DFT results

Hf3Nb2Pt in Cmmm, No. 65 was studied in SevenNet-l3i5 (machine-learned potential), where its bulk elastic modulus equals 145 GPa. TiNbNiSi3 in Amm2, No. 38 was studied in MACE-MPA-0 (machine-learned potential) (remark: without LO-TO splitting), where its highest phonon wavenumber at q = 0 (without LO–TO splitting) equals 438 cm⁻¹.